{"formula": "vertical heterostructure of one SnSe2 monolayer on one polar α-In2Se3-type Ga2Se3 monolayer", "case": "1×1/1×1 stack, matching strain applied to the polar layer, its 6-fold side facing SnSe2 and its polarization P pointing away", "xc": "optB86b-vdW", "remark": "not checked against measurements", "VBM energy difference ΔE_VBM (SnSe2 minus polar layer) [eV]": 0.166, "SnSe2 VBM vs. vacuum below the polar layer [eV]": -4.995, "CBM of SnSe2 relative to the CBM of the polar layer [eV]": -0.048, "vacuum-aligned CBM of SnSe2 (vacuum reference below the polar layer) [eV]": -4.265}
{"formula": "GeLuRh", "sg": "Pnma", "case": "crystal structure from r2SCAN, cell edges b, a, c in order of increasing length", "xc": "DFT-HSE06", "ballistic-limit conductance per cross-sectional area, current crossing the (111) plane [×10¹⁵ S/m²]": 0.299}